r2SCAN+D3(BJ) gives a two-dimensional (2D) nanosheet of H3CdSI3 (space group P1) (1-layer) a CBM effective mass of 0.44 m_e.
HISS gives Ni3Co3W2 (10-10) (space group R32) (thickness t = 9.7 Å) an electronic density of states near the Fermi level (within about 0.2 eV) of 0.341 states/eV per atom.
PBEsol gives Fe2Ge (space group I4/mmm) a volume per atom of 12.0 Å³ per atom.
HSE12s gives Al2Co3Mo3 (10-10) (space group R32) (thickness t = 4.0 Å) a workfunction of 4.13 eV.
PBEsol predicts that a neutral missing gold atom (V_Au) (site 6 of 7) in Au14MnGe (space group Amm2) (supercell of 32 atoms) has an electronic density of states near the Fermi level (within about 0.4 eV) of 0.384 states/eV per atom, a spin polarisation of the electronic states near the Fermi level of -13.43 %, a net spin magnetic moment per cell of 8.106 μB and a highest spin moment of any atom of 4.052 μB.
r2SCAN+D3(BJ) predicts that a substitutional phosphorus impurity at the selenium site (P_Se) (site 2 of 3) in MoWSe3Te (space group Pmm2) (1 of 12 replaced) has a cell length a of 3.367 angstrom, a b-axis lattice constant of 13.13 angstrom, a length of lattice vector c of 5.823 angstrom, a doped-site bond distance d_avg, averaged over the 3 nearest neighbours of 2.408 angstrom and a lattice volume change on a per-atom basis of -1.509 %.
LDA predicts that a substitutional vanadium impurity at the tin site in SnGa2ZnN4 (space group Pmm2) (1 of 4 replaced) (remark: doubtful: it includes the strain energy of another functional's geometry) has a ΔE_sub of -1.75 eV.
PBEsol predicts that AlCoIrHf (110) (space group F-43m) (thickness t = 4.3 Å) has a workfunction of 4.21 eV.
SevenNet-0 (machine-learned potential) gives a neutral missing antimony atom (V_Sb) in Au4SrSb (space group F-43m) (pure-element reservoirs, 24-atom supercell) a formation enthalpy of 0.12 eV.
DD-r2SCANH gives In2Zn3Se6 (space group R3) a calculated bandgap energy of 2.10 eV.
r²SCAN gives Au3Pd3V2 (space group Fmmm) a ρ of 13.23 g/cc, a ⟨dNN⟩ of 2.798 angstrom, a cell length a of 7.849 angstrom, a b-axis lattice constant of 7.980 angstrom, a length of lattice vector c of 8.112 angstrom and a mean separation ⟨d⟩ between palladium and its 12 closest neighbors of 2.822 angstrom.
SOGGA gives CdAg2GeS4 (space group Pna21) (remark: doubtful: it includes the strain energy of another functional's geometry) a formation enthalpy of -0.32 eV/atom.
r2SCAN+SOC predicts that Ni substituting for Ge (site 2 of 2) in TaGe2 (space group P6222) (5.56% Ni) has an electronic density of states near the Fermi level (within about 0.4 eV) of 0.314 states/eV per atom.
r²SCAN gives Cu2YLa (110) (space group Fm-3m) (thickness t = 7.5 Å) a ⟨dNN⟩ of 2.923 angstrom, a slab thickness between the outermost nuclei of 5.237 angstrom and a shortest interatomic distance d_min of 2.830 angstrom.
HISS predicts that IrPbNaH6 (110) (space group F-43m) (thickness t = 5.2 Å) has a calculated bandgap energy of 3.18 eV.
PBEsol predicts that a substitutional magnesium impurity at the bismuth site (Mg_Bi) in BiPd2Sr (space group R-3m) (1 of 8 replaced) has a ΔE_sub of 0.11 eV.
HSE06 predicts that Hg2MgSSe2 (010) (space group Cmc21) (thickness t = 3.6 Å) has a calculated direct band gap of 2.360 eV.
HSE06 gives Ni2Pt4Fe3 (space group C2/m) an electronic density of states near the Fermi level (within about 0.2 eV) of 0.290 states/eV per atom, a spin polarisation of the electronic states near the Fermi level of -23.06 % and a highest spin moment of any atom of 3.660 μB.
PBEsol gives ordered Hf0.2Ti0.8N (space group I4/mmm) an elastic tensor component C33 of 590.4 GPa, an elastic tensor component C44 of 157.3 GPa, a Poisson's ratio from the Hill-averaged bulk and shear moduli of 0.233, a longitudinal sound velocity vl (polycrystalline) of 8.509 km/s, an aggregate shear-wave velocity VS of 5.023 km/s and a Debye temperature from elastic constants of 774.2 K.
HISS gives SnPbSr2O6 (010) (space group P21/c) (thickness t = 11.8 Å) a conduction band minimum below the vacuum level of 4.84 eV.
PBEsol gives ZnCd4SSe4 (11-20) (space group R3m) (thickness t = 4.2 Å) a conduction band minimum below the vacuum level of 3.79 eV.
HSE06 predicts that YSc2Hf3C3N3 (space group Cm) (remark: doubtful: it includes the strain energy of another functional's geometry) has an E_mix (ref. YSc2Hf3N6 and YSc2Hf3C6, both C2/m) of -148.5 meV atom⁻¹.
PET-MAD-S 1.6 (machine-learned potential) predicts that Ag3GeS4 (space group Pmn21) has a wavenumber of the lowest-lying optical phonon at the Brillouin zone centre (negative if imaginary) of 23.71 cm^-1.
HSE06 gives a substitutional arsenic impurity at the zinc site (As_Zn) in chalcopyrite-type ZGP (1 of 8 replaced) a ΔE_sub of 3.64 eV.